r2SCAN predicts that CoNbO4 in C2/m has a ρ_calc of 5.10 g/cm3, a decomposition energy ΔEd (compound minus competing phases) of 38 meV/atom and a cohesive energy of 5.95 eV atom⁻¹.
PBE predicts that SrLaDyMgS5 in Cmc21 has a volume per atom of 23.7 Å3/atom.